DFT results

SnTiO₃ (space group P2₁/m) / r2SCAN+rVV10 / lattice constant a: 6.150 Å / unit-cell parameter b: 3.658 Å / c-axis length: 6.703 Å / D_calc: 5.076 g/cm³ / average nearest-neighbor distance: 1.888 Å / β (conventional cell): 111.4 °
MgCd₃O₄ (space group P-43m) / PBEsol+D3 (remark: without LO-TO splitting) / top zone-centre optical mode: 496 cm^-1